Computed values

amorphous In-Ga-Zn oxide (In:Ga:Zn = 4:1:1), hydroxyl's O at interstitial H (charge -1; with two electrons trapped on metals) by HSE06 on r2SCAN geometries (remark: such values missed their lab check; a learned potential made the glass; some sites may ionize in a larger cell; some sites aren't minima in HSE06; most sites include a lasting rearrangement of the glass; most sites are probably less stable than at charge +1) -> mean absolute value of C_Q(O-17) over the 7 sites bonded to 3 In 5.43 MHz
a-InGaZnO<sub>4</sub> (cooling rate 3 K/ps), hydroxyl's O at an O vacancy holding two H (charge +2) by HSE06 on r2SCAN geometries (remark: such values missed their lab check; a learned potential made the glass; some sites include a lasting rearrangement of the glass) -> ¹⁷O NMR quadrupolar coupling magnitude abs(C_Q), averaged over 8 sites 5.13 MHz, lowest absolute value of C_Q(¹⁷O) across 8 sites 2.78 MHz, largest absolute ¹⁷O quadrupole coupling constant C_Q among 8 sites 6.91 MHz, 1σ variation over 8 sites in the unsigned ¹⁷O NMR quadrupolar coupling C_Q 1.22 MHz
amorphous In-Ga oxide (In:Ga = 3:1), O atom (of those within 4 Å) whose 1s level changes most at an O vacancy (charge +2) by LAK on r2SCAN geometries (remark: such values missed their lab check; a learned potential made the glass; some sites aren't minima in HSE06; some sites include a lasting rearrangement of the glass) -> mean absolute value of C_Q(O-17) over the 6 sites bonded to 3 In 4.51 MHz, 6-site mean of the magnitude of C_Q = eQV_zz/h for O-17 bound to 3 In and 1 Ga 2.42 MHz, mean absolute value of C_Q(O-17) over the 8 sites bonded to 4 In 2.57 MHz
amorphous In-Zn mixed oxide with a molar In-to-Zn ratio of 2:1, hydroxyl's O at interstitial H (charge +1) by LAK on r2SCAN geometries (remark: such values missed their lab check; a learned potential made the glass; some sites aren't minima in HSE06; some sites include a lasting rearrangement of the glass) -> mean absolute value of C_Q(O-17) over the 10 sites bonded to 3 In 5.73 MHz, 3-site mean of the magnitude of C_Q = eQV_zz/h for O-17 bound to 1 In and 1 Zn 6.16 MHz, 4-site mean of the magnitude of C_Q = eQV_zz/h for O-17 bound to 1 In and 2 Zn 5.31 MHz